GAM predicts that a neutral O interstitial in TlGeVCl6 [P312] (27-atom cell) has a cell spin magnetic moment of 3.999 μB and a largest local magnetic moment (spin contribution) of 1.797 μB.
r2SCAN+D3(BJ)-ATM gives a Si$_{\mathrm{As}}$ center (site 1 of 2) in Zn$_2$Sn$_2$NAs$_3$ [C2] (site fraction 1/12) a cell spin magnetic moment of 0.964 μB and a largest local magnetic moment (spin contribution) of 0.237 μB.
PBEsol gives Zn substituting for In (next to 2 S and 2 Se) in AgIn5S4Se4 [P-42m] (1 in 10) (remark: doubtful) a cell spin magnetic moment of 0.304 μB and a largest local magnetic moment (spin contribution) of 0.027 μB.
PBEsol predicts that a v$_{\mathrm{Co}}^{×}$ center (next to 12 Co) in Co$_7$Ga [Fm$\bar{3}$m] (32-atom supercell) (remark: doubtful) has a cell spin magnetic moment of 40.51 μB.
r2SCAN+rVV10 predicts that I substituting for S in BeCu2SiS4 [I-42m] (1 in 20) has a cell spin magnetic moment of 1 μB and a largest local magnetic moment (spin contribution) of 0.250 μB.
PBEsol predicts that Ni substituting for Cu in Ba2Cu2SSe2 [C2/m] (1 in 8) has a cell spin magnetic moment of 1 μB and a largest local magnetic moment (spin contribution) of 0.616 μB.
BEEF-vdW predicts that a Nb$_{\mathrm{Ni}}^{×}$ center (site 5 of 5) in NbCrNi$_{14}$ [P4/mmm] (32-atom supercell) (remark: doubtful) has a cell spin magnetic moment of 4.683 μB.
r2SCAN+D3(BJ) gives Nb substituting for Mo (site 1 of 2) in WMoS4 [Cm] (1 in 6) (remark: doubtful) a cell spin magnetic moment of 0.120 μB and a largest local magnetic moment (spin contribution) of 0.026 μB.
r2SCAN predicts that a Ru$_{\mathrm{Sr}}$ center in Sr$_2$SnO$_4$ [P4$_2$/ncm] (site fraction 1/8) has a cell spin magnetic moment of 3.995 μB and a largest local magnetic moment (spin contribution) of 3.161 μB.
r2SCAN gives an Ag$_{\mathrm{Mg}}$ center (site 3 of 3) in ordered Mg$_{0.625}$Zn$_{0.375}$O [P2/m] (site fraction 1/10) a cell spin magnetic moment of 1 μB and a largest local magnetic moment (spin contribution) of 0.428 μB.
PBEsol gives S substituting for O (2-fold site) in BaFe2B2O7 [R32] (1 in 28) (remark: not the ground state) a cell spin magnetic moment of 40 μB and a largest local magnetic moment (spin contribution) of 3.704 μB.
HSE03 predicts that Zn substituting for Si in zinc-blende SiGe [F-43m] (1 in 27) (remark: doubtful) has a cell spin magnetic moment of 2 μB.
PBEsol predicts that an As$_{\mathrm{Te}}$ center (next to 2 Ba and 2 La) in BaLa$_2$Te$_4$ [Cmcm] (site fraction 1/16) has a cell spin magnetic moment of 0.980 μB and a largest local magnetic moment (spin contribution) of 0.464 μB.
r2SCAN+rVV10 predicts that a v$_{\mathrm{Al}}^{×}$ center (site 1 of 2) in ScGa$_3$Al$_2$N$_6$ [R3] (48-atom supercell) has a cell spin magnetic moment of 3 μB and a largest local magnetic moment (spin contribution) of 0.538 μB.
r2SCAN0 gives a Ti$_{\mathrm{i}}^{×}$ center in YTiSi$_2$O$_7$ [C2] (33-atom supercell) a cell spin magnetic moment of 5 μB.
r2SCAN+D3(BJ)-ATM predicts that a v$_{\mathrm{Zn}}^{×}$ center (site 3 of 4) in Cd$_3$Zn$_4$O$_7$ [Cm] (28-atom supercell) has a cell spin magnetic moment of 1.991 μB and a largest local magnetic moment (spin contribution) of 0.435 μB.